{"compound": "(001)-oriented rock-salt neptunium monosulfide surface", "system": "8.1 Å film", "method": "MVS", "net moment [μB/atom]": 2.02}
{"compound": "Co2Ge (dicobalt germanide)", "space_group": "Pnma, No. 62", "system": "(100) surface plane, 9.9 Å film", "method": "r2SCAN", "net moment [μB/atom]": 0.96}
{"compound": "LaCrF6 (lanthanum chromium fluoride)", "space_group": "Fm-3m, No. 225", "system": "(001) surface plane, 8.4 Å film", "method": "r2SCAN", "net moment [μB/atom]": 0.38}
{"compound": "hexagonal perovskite cesium trichlorovanadate(II)", "system": "(11-20) surface plane, 14.4 Å film", "method": "HSE06", "remark": "not the ground state", "net moment [μB/atom]": 0.60}
{"compound": "Ti-Re-Pd-Cu compound Ti3RePd10Cu2", "space_group": "Pmmm, No. 47", "method": "BEEF-vdW", "net moment [μB/atom]": 0.28}
{"compound": "Mn2Fe4GeGa", "space_group": "Amm2, No. 38", "method": "HSE06", "net moment [μB/atom]": 2.44}
{"compound": "Ru-Co-Ni-Al compound RuCo2Ni3Al6", "space_group": "Pmm2, No. 25", "method": "BLYP", "net moment [μB/atom]": 0.07}
{"compound": "UFe2Si2 (uranium iron silicide)", "space_group": "I4/mmm, No. 139", "system": "(100) surface plane, 3.9 Å film", "method": "PBEsol+SOC", "net moment [μB/atom]": 0.00}